DFT results

At the HSE06 level, Pd_Ti in rutile (TiO2) (charge +2, spin 1, about Cs symmetry, nucleus: O with 3 Ti at 1.91 to 2.04 Å, 2.76 Å from the atom with the most spin, mean of 4 alike) (remark: a lower, rearranged state exists) shows a Fermi contact hyperfine coupling a_iso of ¹⁷O of -1.51 MHz, an anisotropic ¹⁷O hyperfine coupling constant b (A∥ = a + 2b) of -1.89 MHz, an eQV_zz/h at the ¹⁷O nucleus of 1.46 MHz, an asymmetry parameter η of 0.81, a N↑ − N↓ in the atom's Voronoi cell of 0.019 electrons and a net s-electron spin within the atom's projector augmented-wave sphere of 0.001 electrons.

At the DD-PBE0 on HSE06 geometries level, Mo_Ge in rutile GeO2 (charge 0, spin 1, about D2h symmetry, nucleus: O with 3 Ge at 1.88 to 1.91 Å, 3.93 Å from the atom with the most spin, mean of 8 alike) shows a Fermi contact hyperfine coupling a_iso of ¹⁷O of -0.91 MHz, an anisotropic ¹⁷O hyperfine coupling constant b (A∥ = a + 2b) of -0.22 MHz, an eQV_zz/h at the ¹⁷O nucleus of 7.98 MHz and a N↑ − N↓ in the atom's Voronoi cell of 0.001 electrons.

According to r2SCAN on HSE06 geometries, Ti_Hf-Li_i in m-HfO2 (charge 0, spin 1/2, about C1 symmetry, nucleus: O with 1 Ti at 2.12 Å and 3 Hf at 2.13 to 2.22 Å, 2.12 Å from the atom with the most spin) (remark: in a test radical the isotropic part was over 25% off the all-electron value) has a Fermi contact hyperfine coupling a_iso of ¹⁷O of -0.07 MHz and an anisotropic ¹⁷O hyperfine coupling constant b (A∥ = a + 2b) of -1.83 MHz.

According to r2SCAN on HSE06 geometries, Ca_Al-Cu_i in α-Al2O3 (charge -1, spin 1/2, about C3 symmetry, nucleus: O with 3 Al at 1.78 to 1.85 Å and 1 Ca at 2.47 Å, 1.78 Å from the atom with the most spin, mean of 3 alike) (remark: this charge is never the stable one; in a test radical the isotropic part was over 25% off the all-electron value) has a Fermi contact hyperfine coupling a_iso of ¹⁷O of -36.4 MHz and an anisotropic ¹⁷O hyperfine coupling constant b (A∥ = a + 2b) of -3.09 MHz.

At the HSE06 level, Al_Si-B_Si in HfSiO4 (I41/amd, #141) (charge -1, spin 1/2, about Cs symmetry, nucleus: O with 1 B at 1.62 Å and 2 Hf at 2.31 to 2.36 Å, with the most spin) shows a Fermi contact hyperfine coupling a_iso of ¹⁷O of -53.4 MHz, an anisotropic ¹⁷O hyperfine coupling constant b (A∥ = a + 2b) of -127 MHz, an eQV_zz/h at the ¹⁷O nucleus of -13.3 MHz, an asymmetry parameter η of 0.47, a N↑ − N↓ in the atom's Voronoi cell of 0.849 electrons and a net s-electron spin within the atom's projector augmented-wave sphere of 0.013 electrons.

At the PBEsol on HSE06 geometries level, Hf_Zr-Nb_Zr in monoclinic ZrO2 (P21/c, #14) (charge -1, spin 1, about C1 symmetry, nucleus: O with 2 Zr at 2.14 to 2.23 Å, 1 Hf at 2.19 Å and 1 Nb at 2.23 Å, 2.23 Å from the atom with the most spin) shows a Fermi contact hyperfine coupling a_iso of ¹⁷O of 1.99 MHz, an anisotropic ¹⁷O hyperfine coupling constant b (A∥ = a + 2b) of -1.76 MHz, an eQV_zz/h at the ¹⁷O nucleus of -0.92 MHz and a N↑ − N↓ in the atom's Voronoi cell of 0.063 electrons.

At the DD-PBE0 on HSE06 geometries level, Hf_La-O_i in hexagonal La2O3 (P-3m1, #164) (charge +2, spin 1/2, about C1 symmetry, nucleus: O with 1 Hf at 2.05 Å and 3 La at 2.43 to 3.03 Å, 2.43 Å from the atom with the most spin) shows a Fermi contact hyperfine coupling a_iso of ¹⁷O of -41.9 MHz, an anisotropic ¹⁷O hyperfine coupling constant b (A∥ = a + 2b) of -42.1 MHz, an eQV_zz/h at the ¹⁷O nucleus of -4.78 MHz and a N↑ − N↓ in the atom's Voronoi cell of 0.262 electrons.

According to r2SCAN on HSE06 geometries, Na_Mg-Va_Mg in MgO (Fm-3m, #225) (charge 0, spin 3/2, about Cs symmetry, nucleus: O with 6 Mg at 2.07 to 2.14 Å, 2.8 Å from the atom with the most spin) (remark: in a test radical the isotropic part was over 25% off the all-electron value) has a Fermi contact hyperfine coupling a_iso of ¹⁷O of -3.23 MHz and an anisotropic ¹⁷O hyperfine coupling constant b (A∥ = a + 2b) of -3.93 MHz.

At the r2SCAN on HSE06 geometries level, Mg on Hf's site next to Ta on Hf's site in HfZrO4 (Pc) (polar orthorhombic phase, Hf and Zr in alternate (001) planes, charge -2, spin 1/2, about C1 symmetry, nucleus: O with 1 Ta at 2.05 Å, 1 Zr at 2.13 Å and 1 Hf at 2.16 Å, 2.05 Å from the atom with the most spin) (remark: in a test radical the isotropic part was over 25% off the all-electron value) shows a Fermi contact hyperfine coupling a_iso of ¹⁷O of 0.08 MHz and an anisotropic ¹⁷O hyperfine coupling constant b (A∥ = a + 2b) of -2.78 MHz.

At the PBEsol on HSE06 geometries level, Ge_Y-N_O in cubic Y2O3 (Ia-3, #206) (charge -1, spin 1/2, on the Y site with 6 O at a mean 2.28 Å, about C1 symmetry, nucleus: O with 1 Ge at 1.95 Å and 3 Y at 2.31 to 2.48 Å, 1.95 Å from the atom with the most spin) (remark: this charge is never the stable one) shows a Fermi contact hyperfine coupling a_iso of ¹⁷O of -76.7 MHz, an anisotropic ¹⁷O hyperfine coupling constant b (A∥ = a + 2b) of -14.1 MHz, an eQV_zz/h at the ¹⁷O nucleus of -4.70 MHz and a N↑ − N↓ in the atom's Voronoi cell of 0.103 electrons.

At the PBEsol on HSE06 geometries level, B_Si-Li_i in quartz (SiO2) (P3221, #154) (charge -1, spin 1/2, about C1 symmetry, nucleus: O with 2 Si at 1.60 to 1.75 Å and 1 Li at 2.09 Å, 1.75 Å from the atom with the most spin) (remark: this charge is never the stable one) shows a Fermi contact hyperfine coupling a_iso of ¹⁷O of -197 MHz, an anisotropic ¹⁷O hyperfine coupling constant b (A∥ = a + 2b) of -13.1 MHz, an eQV_zz/h at the ¹⁷O nucleus of -4.53 MHz and a N↑ − N↓ in the atom's Voronoi cell of 0.108 electrons.

According to r2SCAN on HSE06 geometries, S_O-Va_O in beta-Ga2O3 (C2/m, #12) (charge +1, spin 1/2, on the O site with 3 Ga at a mean 1.91 Å and the O site with 3 Ga at a mean 1.91 Å, about C1 symmetry, nucleus: O with 3 Ga at 1.84 to 1.95 Å, 1.85 Å from the atom with the most spin) (remark: this charge is never the stable one; in a test radical the isotropic part was over 25% off the all-electron value) has a Fermi contact hyperfine coupling a_iso of ¹⁷O of -31.6 MHz and an anisotropic ¹⁷O hyperfine coupling constant b (A∥ = a + 2b) of -7.11 MHz.